DFT results

crystal	symmetry	case	functional	remark	result
Al3Ta	I4/mmm	randomly placed Ta vacancies, D022 structure, 6.2 per 100 lattice sites, or 25% of the Ta sites, atoms at rest, averaged over directions	LDA + Kubo-Greenwood on PBEsol geometries	not checked against measurements; the true value may be far higher, owing to localization; the host has few or slow carriers, so it may be off severalfold; spin-orbit coupling, which is left out, would probably raise it	ρ0 290 μΩ·cm; ratio of residual resistivity ρ0 to defect content 46 μΩ cm per % of sites
Al1 Pd1	P213	Pd lattice sites left vacant at random, c = 6.2/100 per lattice site, or 12% relative to Pd sites only, static ions, directional average	r²SCAN + Kubo-Greenwood on PBEsol geometries	not checked against measurements	ρ0 49.2 μΩ·cm; ratio of residual resistivity ρ0 to defect content 7.9 μΩ cm per % of sites
WC	P-6m2	randomly placed Cl atoms on C sites, 5.9 per 100 lattice sites, or 12% of the C sites, atoms at rest, averaged over directions	PBEsol + Kubo-Greenwood	not checked against measurements; over 15% unsure, as the sampled cells differ	ρ0 94.3 μΩ·cm; ratio of residual resistivity ρ0 to defect content 16 μΩ cm per % of sites
ditantalum nitride	P-3m1	S randomly substituted for N, c = 3.0/100 per lattice site, or 9% relative to N sites only, static ions, directional average	LDA + Kubo-Greenwood on PBEsol geometries	not checked against measurements	ρ0 22.6 μΩ·cm; ratio of residual resistivity ρ0 to defect content 7.5 μΩ cm per % of sites
rhodium	Fm-3m	Al randomly substituted for Rh, 12.0 defects per 100 lattice sites, static lattice, directionally averaged	LDA + Kubo-Greenwood on PBEsol geometries	not checked against measurements	ρ0 41.9 μΩ·cm; ratio of residual resistivity ρ0 to defect content 3.5 μΩ cm per % of sites
molybdenum disilicide	I4/mmm	randomly located nitrogen interstitial defects (N_i), 5.8 defects per 100 lattice sites, static lattice, directionally averaged	PBEsol + Kubo-Greenwood	not checked against measurements; the extrapolation to zero broadening is over 20% unsure; the cells have too few levels near the Fermi level for a sure extrapolation; the true value may be far higher, owing to localization; the host has few or slow carriers, so it may be off severalfold	ρ0 433 μΩ·cm; ratio of residual resistivity ρ0 to defect content 74 μΩ cm per % of sites
titanium disilicide	Fddd	randomly located hydrogen interstitial defects (H_i), 6.2 defects per 100 lattice sites, static lattice, directionally averaged	LDA + Kubo-Greenwood on PBEsol geometries	not checked against measurements; the extrapolation to zero broadening is over 20% unsure; may be somewhat high, as the method gives the perfect crystal a resistivity too	ρ0 8.4 μΩ·cm; ratio of residual resistivity ρ0 to defect content 1.4 μΩ cm per % of sites
Al3Nb	I4/mmm	antisite disorder, D022 structure, long-range order parameter 0.89, where 1 is ordered and 0 random, atoms at rest, averaged over directions	r²SCAN + Kubo-Greenwood on PBEsol geometries	not checked against measurements; the true value may be far higher, owing to localization; the host has few or slow carriers, so it may be off severalfold	ρ0 366 μΩ·cm
amorphous Rh65C35	-	melt-quenched, atoms at rest	r²SCAN + Kubo-Greenwood on PBEsol geometries	this method missed its lab check on glasses; some light atoms bonded to each other; a learned potential made the glass	zero-temperature resistivity 139 μΩ·cm
Os2Al3	I4/mmm	randomly placed Al vacancies, 6.0 per 100 lattice sites, or 10% of the Al sites, atoms at rest, averaged over directions	LDA + Kubo-Greenwood on PBEsol geometries	not checked against measurements; spin-orbit coupling, which is left out, would probably raise it	ρ0 106 μΩ·cm; ratio of residual resistivity ρ0 to defect content 18 μΩ cm per % of sites
iridium	Fm-3m	randomly located nitrogen interstitial defects (N_i), 2.9 defects per 100 lattice sites, static lattice, directionally averaged	r²SCAN + Kubo-Greenwood on PBEsol geometries	not checked against measurements	ρ0 12.5 μΩ·cm; ratio of residual resistivity ρ0 to defect content 4.3 μΩ cm per % of sites
NiSi	Pnma	randomly placed Ge atoms on Si sites, 6.2 per 100 lattice sites, or 12% of the Si sites, atoms at rest, averaged over directions	PBEsol + Kubo-Greenwood	not checked against measurements; the extrapolation to zero broadening is over 20% unsure; may be somewhat high, as the method gives the perfect crystal a resistivity too	ρ0 3.4 μΩ·cm; ratio of residual resistivity ρ0 to defect content 0.54 μΩ cm per % of sites